With GFN1-xTB (tight binding), we obtain for ordered Si0.5Ge0.5 (No. 115) (under biaxial strain of +1% in the (100) plane) (remark: doubtful: the gap is so narrow that the bands may be crossed or inverted) a calculated smallest direct gap of 0.118 eV. With DFT-LDA, we obtain for RhCuSn3 (No. 107) a density of states within about 0.2 eV of the Fermi level of 0.600 states/eV per atom. With DFT (r2SCAN), we obtain for a sheet of Mo2S2SeTe (+2.4% biaxial strain in its plane) a hole mass (harmonic mean over directions) of 2.208 m_e, an energy relative to the unstrained cell of 14.99 meV/atom and a mean in-plane stress, positive in tension of 3.166 N/m. Calculations on C36H32O4 (No. 2) with TASK yield a calculated band gap of 4.1 eV.